First-principles data

Formula & Symmetry & Method & Result \\
\hline
rhombohedral CeCs2Te3O12 & R-3m & r²SCAN & mean Bader basin volume (Cs) 37.1 Å³; mean Bader basin volume (Ce) 15.7 Å³; mean Bader basin volume (Te) 8.5 Å³; mean Bader basin volume (O) 15.0 Å³ \\
Li4Mn3V(PO4)4 & Pm & HSE & computed band gap 3.67 eV \\